According to DFT (r2SCAN), Al₃Ga₂As₃Sb₂ in R3m has a formation energy per atom of -0.40 eV per atom.

According to PET-MAD-S 1.6 (machine-learned potential), GeSi₄C₅ in I-4m2 has a formation energy per atom of -0.20 eV per atom.

At the DFT (LDA) level, olivine lithium iron arsenate in Pnma (remark: not the ground state; doubtful: it includes the strain energy of another functional's geometry) shows a formation energy per atom of -1.56 eV per atom.

At the DFT (r2SCAN) level, CrTi₃HfN₅ in I4mm (remark: doubtful: it includes the strain energy of another functional's geometry) shows a formation energy per atom of -1.68 eV per atom.

According to DFT-PBE, Ga₃AlP₃Sb in Pmm2 has a formation energy per atom of -0.36 eV per atom.

According to MACE-MPA-0 (machine-learned potential), La₂MoSbTe₂ in P-4m2 has a formation energy per atom of -0.72 eV per atom.

At the DFT (LDA) level, Ta5MoN6 in P-31m (remark: doubtful: it includes the strain energy of another functional's geometry) shows a formation energy per atom of -1.53 eV per atom.

At the DFT-PBE level, Ni₅Au₇AgSn₃ in Amm2 (remark: doubtful: it includes the strain energy of another functional's geometry) shows a formation energy per atom of 0.10 eV per atom.

At the DFT-PBE level, Hf₂TiSnO₈ in P-42m shows a formation energy per atom of -2.88 eV per atom.

According to DFT (LDA), Al₄Te₂SeS in Pm (remark: doubtful: it includes the strain energy of another functional's geometry) has a formation energy per atom of -0.54 eV per atom.

At the LAK level, TaNbO₄ in Cmmm (remark: doubtful: it includes the strain energy of another functional's geometry) shows a formation energy per atom of -2.88 eV per atom.

According to DFT-PBE, barium germanate in P6₃/mmc has a formation energy per atom of -2.17 eV per atom.

At the PET-OMat-S (machine-learned potential) level, In₂GaAs₃ in I-4m2 shows a formation energy per atom of -0.25 eV per atom.

At the DFT (r2SCAN) level, RhCo in Pm-3m (remark: doubtful: it includes the strain energy of another functional's geometry) shows a formation energy per atom of -0.02 eV per atom.

At the PBEsol+SOC level, HfNb₂TiSi₈ in Amm2 (remark: doubtful: it includes the strain energy of another functional's geometry) shows a formation energy per atom of -0.57 eV per atom.

At the PET-OMat-S (machine-learned potential) level, Mn₆Co₂CN in P4/mmm shows a formation energy per atom of -0.08 eV per atom.